At the rev-vdW-DF2 level, gaseous Y(hfac)3(C4H6N2)2 (C4H6N2 has SMILES Cn1ccnc1) (from the crystal with space group C2/c, 2 formula units per primitive cell, hypothetical packing copied from the Dy analogue, an ordered model of a disordered crystal) shows a dipole moment of 3.07 D, a lowest harmonic wavenumber of 8 cm-1, a mean Y-O bond length of 2.340 Å and a mean Y-N bond length of 2.482 Å.